First-principles data

crystal  symmetry  case  method  result
Y2TaNbO8  P2  uniaxially strained by -3% along [010]  RPBE  theoretical Eg^dir 3.761 eV
hcp Cu  -  +2.25% (10-10) biaxial strain  GFN1-xTB (tight binding)  energy relative to the unstrained structure 4.161 meV/atom; average in-plane stress (σxx + σyy)/2 (tensile > 0) 1.855 GPa